With DFT (r2SCAN), we obtain for Cs2SnO3 (space group Cmcm) a shear modulus G of 19 GPa and a modulus of elasticity of 49 GPa.